Simulation summary

Task: estimate the r2SCAN+rVV10 result for the Mössbauer hyperfine parameters of 121Sb in SbSe2 (space group C2/m).
Answer: Sb isomer shift relative to InSb -5.89 mm/s, quadrupole coupling eQV_zz at the Sb site 7.73 mm/s, electric field gradient (EFG) V_zz at antimony nuclei -17.6 ×10²¹ V/m² and asymmetry parameter η of the Sb EFG tensor 0.09

Task: estimate the DFT (r2SCAN) result for the 121Sb Mössbauer spectrum of CeRu4Sb12 (space group Im-3).
Answer: Sb isomer shift relative to InSb -0.26 mm/s, quadrupole coupling eQV_zz at the Sb site 8.32 mm/s, electric field gradient (EFG) V_zz at antimony nuclei -19.0 ×10²¹ V/m² and asymmetry parameter η of the Sb EFG tensor 0.40

Q: What does r2SCAN+rVV10 give for the Mössbauer hyperfine parameters of 121Sb in CsNa2AlSb2 (space group Ibam)?
A: The Sb isomer shift relative to InSb is 0.84 mm/s, the quadrupole coupling eQV_zz at the Sb site is -6.43 mm/s, the electric field gradient (EFG) V_zz at antimony nuclei is 14.7 ×10²¹ V/m² and the asymmetry parameter η of the Sb EFG tensor is 0.41.

Q: What does DFT (r2SCAN) give for the Mössbauer hyperfine parameters of 121Sb in tetragonal Heusler Rh2CoSb?
A: The Sb isomer shift relative to InSb is 3.22 mm/s, the quadrupole coupling eQV_zz at the Sb site is 2.86 mm/s, the electric field gradient (EFG) V_zz at antimony nuclei is -6.53 ×10²¹ V/m² and the asymmetry parameter η of the Sb EFG tensor is 0.00.

Q: What does DFT (r2SCAN) give for the 121Sb Mössbauer spectrum of AgCu2SbSe4 (space group I-42m)?
A: The Sb isomer shift relative to InSb is -1.37 mm/s, the quadrupole coupling eQV_zz at the Sb site is -0.07 mm/s, the electric field gradient (EFG) V_zz at antimony nuclei is 0.165 ×10²¹ V/m² and the asymmetry parameter η of the Sb EFG tensor is 0.00.

Task: estimate the r2SCAN+rVV10 result for the 121Sb Mössbauer spectrum of Sr2Sb2Te (space group I4/mmm).
Answer: Sb isomer shift relative to InSb -1.05 mm/s, quadrupole coupling eQV_zz at the Sb site 20.80 mm/s, electric field gradient (EFG) V_zz at antimony nuclei -47.4 ×10²¹ V/m² and asymmetry parameter η of the Sb EFG tensor 0.00

Q: What does DFT (r2SCAN) give for the Mössbauer hyperfine parameters of 121Sb in Pd2SnSb (space group Pbcm)?
A: The Sb isomer shift relative to InSb is -0.25 mm/s, the quadrupole coupling eQV_zz at the Sb site is -1.53 mm/s, the electric field gradient (EFG) V_zz at antimony nuclei is 3.50 ×10²¹ V/m² and the asymmetry parameter η of the Sb EFG tensor is 0.46.

Q: What does r2SCAN+rVV10 give for the Mössbauer hyperfine parameters of 121Sb in Y4SbTe3 (space group Pm-3m)?
A: The Sb isomer shift relative to InSb is 1.75 mm/s and the quadrupole coupling eQV_zz at the Sb site is 0.00 mm/s.

Task: estimate the r2SCAN+rVV10 result for the Mössbauer hyperfine parameters of 121Sb in RbZnSbBr6 (space group P312).
Answer: Sb isomer shift relative to InSb -9.90 mm/s, quadrupole coupling eQV_zz at the Sb site 0.13 mm/s, electric field gradient (EFG) V_zz at antimony nuclei -0.29 ×10²¹ V/m² and asymmetry parameter η of the Sb EFG tensor 0.00

Task: estimate the DFT (r2SCAN) result for the Mössbauer hyperfine parameters of 121Sb in NiSiSb (space group P2_1/c).
Answer: Sb isomer shift relative to InSb -0.42 mm/s, quadrupole coupling eQV_zz at the Sb site -4.36 mm/s, electric field gradient (EFG) V_zz at antimony nuclei 9.94 ×10²¹ V/m² and asymmetry parameter η of the Sb EFG tensor 0.38

Task: estimate the DFT (r2SCAN) result for the Mössbauer hyperfine parameters of 121Sb in MnAu5Sb (space group P4/mmm).
Answer: Sb isomer shift relative to InSb -2.31 mm/s, quadrupole coupling eQV_zz at the Sb site -3.74 mm/s, electric field gradient (EFG) V_zz at antimony nuclei 8.53 ×10²¹ V/m² and asymmetry parameter η of the Sb EFG tensor 0.07

Q: What does r2SCAN+rVV10 give for the Mössbauer hyperfine parameters of 121Sb in NH4Sb(PO4)F·H2O (space group P-1)?
A: The Sb isomer shift relative to InSb is -5.04 mm/s, the quadrupole coupling eQV_zz at the Sb site is 12.71 mm/s, the electric field gradient (EFG) V_zz at antimony nuclei is -29.0 ×10²¹ V/m² and the asymmetry parameter η of the Sb EFG tensor is 0.00.

Q: What does DFT (r2SCAN) give for the Mössbauer hyperfine parameters of 121Sb in Zr4GeSb (space group P4/mcc)?
A: The Sb isomer shift relative to InSb is 1.51 mm/s, the quadrupole coupling eQV_zz at the Sb site is -11.32 mm/s, the electric field gradient (EFG) V_zz at antimony nuclei is 25.8 ×10²¹ V/m² and the asymmetry parameter η of the Sb EFG tensor is 0.00.

Q: What does r2SCAN+rVV10 give for the Mössbauer hyperfine parameters of 121Sb in Sr2SbO2Te2 (space group C2/m)?
A: The Sb isomer shift relative to InSb is -2.56 mm/s, the quadrupole coupling eQV_zz at the Sb site is -2.59 mm/s, the electric field gradient (EFG) V_zz at antimony nuclei is 5.90 ×10²¹ V/m² and the asymmetry parameter η of the Sb EFG tensor is 0.66.

Task: estimate the r2SCAN+rVV10 result for the Mössbauer hyperfine parameters of 121Sb in Sr6PtSb2 (space group P-62m).
Answer: Sb isomer shift relative to InSb 1.33 mm/s, quadrupole coupling eQV_zz at the Sb site 0.12 mm/s, electric field gradient (EFG) V_zz at antimony nuclei -0.27 ×10²¹ V/m² and asymmetry parameter η of the Sb EFG tensor 0.00

Task: estimate the DFT (r2SCAN) result for the Mössbauer hyperfine parameters of 121Sb in Hf2Ti3Sb2 (space group C2/m).
Answer: Sb isomer shift relative to InSb 2.14 mm/s, quadrupole coupling eQV_zz at the Sb site -3.73 mm/s, electric field gradient (EFG) V_zz at antimony nuclei 8.50 ×10²¹ V/m² and asymmetry parameter η of the Sb EFG tensor 0.38